compound	case	theory	remark	result
HfN adsorbed on Hf/N-terminated HfN(100)	-	RPBE//rev-vdW-DF2	the same calculation in rev-vdW-DF2 missed its lab check; the program warned about an electronic state	reaction energy of formation from solid hafnium, gaseous NH3 and gaseous H2 0.78 eV
amorphous indium zinc oxide (1:3 In:Zn) with one O replaced by N	at an O site originally bonded to Zn at 1.97 Å, Zn at 1.99 Å, Zn at 2.06 Å, In at 2.22 Å, Fermi level at the conduction band minimum, against ½N2 and ½O2	r2SCAN	a learned potential made the glass; not checked against measurements, and a related check on crystals missed; one site in one model	formation energy in charge state +1 5.18 eV; formation energy in charge state -1 4.07 eV
cyclo[CH2CHCHCHCHCH] adsorbed on Rh(211)	-	rev-vdW-DF2	this method missed its lab check	ΔEf [CH4(g)/H2(g) reference] 3.85 eV
CHCHCHC(CH)CHC adsorbed on the Ru(0001) surface	-	r2SCAN+rVV10//rev-vdW-DF2	the same calculation in rev-vdW-DF2 missed its lab check	ΔEf [CH4(g)/H2(g) reference] 6.51 eV
SiCl2SiCl3 adsorbed on Si-terminated t-MoSi2(112)	-	r2SCAN+rVV10//rev-vdW-DF2	the same calculation in rev-vdW-DF2 missed its lab check	formation energy (gas-phase references: HCl, SiH4, H2) -5.53 eV
HfCp2 adsorbed on Si-terminated HfSi(210) (axes b < c < a)	-	r2SCAN+rVV10//rev-vdW-DF2	the same calculation in rev-vdW-DF2 missed its lab check	reaction energy of formation from solid hafnium, gaseous CH4 and gaseous H2 10.31 eV
nitrogen vacancy near the interface of silicon (111) with Si3N4	2.9 Å into the amorphous Si3N4 from interface 2, at a site bonded to 3 Si, Fermi level at the VBM of Si, against N2 molecules	r2SCAN	one site in one model; not checked against measurements	defect formation energy in charge state +1 2.74 eV; defect formation energy in charge state 0 3.64 eV
SiFN(CH3)2 on Si-terminated RhSi(011) (MnP prototype, axes b < a < c)	-	RPBE//rev-vdW-DF2	the same calculation in rev-vdW-DF2 missed its lab check	E_f vs. CH4(g), NH3(g), SiH4(g), HF(g) and H2(g) -0.03 eV
CH3CCHCCH3 on the Al/Rh-terminated (110) surface of RhAl	-	RPBE//rev-vdW-DF2	the same calculation in rev-vdW-DF2 missed its lab check	ΔEf [CH4(g)/H2(g) reference] 6.26 eV
adsorbed N atom on the Si-terminated TiSi(210) surface (b < c < a)	-	RPBE//rev-vdW-DF2	the same calculation in rev-vdW-DF2 missed its lab check	ΔEf [NH3(g)/H2(g) reference] 0.08 eV
(O2)_i in amorphous In–Ga–Zn–O (In:Ga:Zn = 1:1:2)	at a site beside a void where it rests at charge 0 as a triplet O2 molecule, with O bonded to no metal, and O bonded to no metal, Fermi level at the conduction band minimum, against O2 gas	HSE06 (relaxed in HSE06)	a learned potential made the glass; not checked against measurements, and a related check on crystals missed; without dispersion; one site in one model; includes a lasting rearrangement of the glass	formation energy in charge state -1 -0.08 eV; formation energy in charge state -2 -1.20 eV
TiBr adsorbed on Si-terminated C54-TiSi2(111) precovered with 8.8 Si per nm²	1.36 nm² cell	r2SCAN+rVV10//rev-vdW-DF2	the same calculation in rev-vdW-DF2 missed its lab check on clean surfaces	reaction energy of formation from solid titanium, gaseous HBr and gaseous H2 -2.78 eV; adsorption energy difference from the bare surface (positive if weaker) -0.18 eV